Simulation summary

* Bi2GeO5 (Cmc2_1, #36): HSE06 hybrid DFT assured density-of-states mass of the electrons in HSE06 0.68 mₑ, least vertical distance from the electrons' band to the next, near its edge, in HSE06, up to 5 eV 0.59 eV